First-principles data

Crystal  Space group  System  Theory  Remark  Result
CoSi  P213  interstitial C, under 1 bar each of CH4 and H2, if no compound forms  r2SCAN+rVV10 on rescaled r2SCAN geometries  not checked against measurements  log10 of the solubility in C atoms per host atom (100 °C) -66.3; log10 of the solubility in C atoms per host atom (400 °C) -34.4; log10 of the solubility in C atoms per host atom (800 °C) -19.4
titanium monosilicide  Pnma, No. 62  C interstitial, CH4 and H2 partial pressures of 1 bar each, compound formation neglected  DFT-r2SCAN  not checked against measurements  log10 of the solubility in C atoms per host atom (100 °C) -29.9; log10 of the solubility in C atoms per host atom (400 °C) -14.2; log10 of the solubility in C atoms per host atom (800 °C) -6.7
titanium  P6_3/mmc, No. 194  vacancy-trapped carbon, equilibrated vacancies, P_CH4 = P_H2 = 1 bar, provided no compound phase forms  PBEsol on rescaled r2SCAN geometries  not checked against measurements; a site further from the vacancy may bind it more  log10 of the solubility in C atoms per host atom (100 °C) -14.0; log10 of the solubility in C atoms per host atom (400 °C) -5.1
iridium monosilicide  Pnma, No. 62  C interstitial, CH4 and H2 partial pressures of 1 bar each, compound formation neglected  RPBE on rescaled r2SCAN geometries  not checked against measurements  log10 of the solubility in C atoms per host atom (100 °C) -41.3; log10 of the solubility in C atoms per host atom (400 °C) -20.7; log10 of the solubility in C atoms per host atom (800 °C) -10.9
niobium  Im-3m, No. 229  C interstitial, CH4 and H2 partial pressures of 1 bar each, compound formation neglected  r2SCAN+rVV10 on rescaled r2SCAN geometries  the same calculation in r2SCAN missed its lab check on heats of solution; beyond the dilute limit, so only a formal value  log10 of the solubility in C atoms per host atom (100 °C) 8.9; log10 of the solubility in C atoms per host atom (400 °C) 7.5; log10 of the solubility in C atoms per host atom (800 °C) 7.1
Ti2N  P42/mnm  interstitial C, C takes a site of N and pushes that atom out, under 1 bar each of CH4 and H2, if no compound forms  DFT-r2SCAN  not checked against measurements; the lowest interstitial has a host atom off its site, which may take a high barrier to reach; in the undisturbed crystal it would dissolve less, bind to vacancies much more strongly and perhaps move faster; beyond the dilute limit, so only a formal value  log10 of the solubility in C atoms per host atom (100 °C) 0.6; log10 of the solubility in C atoms per host atom (400 °C) 2.9; log10 of the solubility in C atoms per host atom (800 °C) 4.2
RhAl  Pm-3m  interstitial C, under 1 bar each of CH4 and H2, if no compound forms  RPBE on rescaled r2SCAN geometries  not checked against measurements  log10 of the solubility in C atoms per host atom (100 °C) -63.6; log10 of the solubility in C atoms per host atom (400 °C) -32.9; log10 of the solubility in C atoms per host atom (800 °C) -18.4
tantalum  Im-3m, No. 229  C interstitial, CH4 and H2 partial pressures of 1 bar each, compound formation neglected  DFT-r2SCAN  this method missed its lab check on heats of solution; beyond the dilute limit, so only a formal value  log10 of the solubility in C atoms per host atom (100 °C) 9.6; log10 of the solubility in C atoms per host atom (400 °C) 7.8; log10 of the solubility in C atoms per host atom (800 °C) 7.2
vanadium  Im-3m, No. 229  vacancy-trapped carbon, equilibrated vacancies, P_CH4 = P_H2 = 1 bar, provided no compound phase forms  DFT-r2SCAN  not checked against measurements; run without spin, though r2SCAN would give the crystal moments  log10 of the solubility in C atoms per host atom (100 °C) -19.7; log10 of the solubility in C atoms per host atom (400 °C) -8.0; log10 of the solubility in C atoms per host atom (800 °C) -2.4
nickel  Fm-3m, No. 225  C interstitial, FM order, CH4/H2 atmosphere with 1 bar of each gas, with compound formation suppressed  RPBE  this method missed its lab check on heats of solution  log10 of the solubility in C atoms per host atom (100 °C) -17.7; log10 of the solubility in C atoms per host atom (400 °C) -7.5; log10 of the solubility in C atoms per host atom (800 °C) -2.6
Ni3Al  Pm-3m  interstitial C, under 1 bar each of CH4 and H2, if no compound forms  DFT-r2SCAN  not checked against measurements; run without spin, though r2SCAN would give the crystal moments  log10 of the solubility in C atoms per host atom (100 °C) -3.4
copper dialuminide  I4/mcm, No. 140  C interstitial, CH4 and H2 partial pressures of 1 bar each, compound formation neglected  RPBE on rescaled r2SCAN geometries  not checked against measurements  log10 of the solubility in C atoms per host atom (100 °C) -24.9; log10 of the solubility in C atoms per host atom (400 °C) -11.7; log10 of the solubility in C atoms per host atom (800 °C) -5.3
Rh  Fm-3m  interstitial C, under 1 bar each of CH4 and H2, if no compound forms  RPBE on rescaled r2SCAN geometries  the same calculation in r2SCAN missed its lab check on heats of solution  log10 of the solubility in C atoms per host atom (100 °C) -19.5; log10 of the solubility in C atoms per host atom (400 °C) -8.5; log10 of the solubility in C atoms per host atom (800 °C) -3.2
titanium trialuminide  I4/mmm, No. 139  C interstitial, CH4 and H2 partial pressures of 1 bar each, compound formation neglected  r2SCAN+rVV10 on rescaled r2SCAN geometries  not checked against measurements; beyond the dilute limit, so only a formal value  log10 of the solubility in C atoms per host atom (800 °C) -0.5
scandium trialuminide  Pm-3m, No. 221  C interstitial, CH4 and H2 partial pressures of 1 bar each, compound formation neglected  RPBE on rescaled r2SCAN geometries  not checked against measurements  log10 of the solubility in C atoms per host atom (100 °C) -22.3; log10 of the solubility in C atoms per host atom (400 °C) -10.1; log10 of the solubility in C atoms per host atom (800 °C) -4.2
Fe  Im-3m  C trapped at a vacancy, ferromagnetic, vacancies in equilibrium, under 1 bar each of CH4 and H2, if no compound forms  PBEsol on rescaled RPBE geometries  not checked against measurements  log10 of the solubility in C atoms per host atom (100 °C) -36.2; log10 of the solubility in C atoms per host atom (400 °C) -17.3; log10 of the solubility in C atoms per host atom (800 °C) -8.3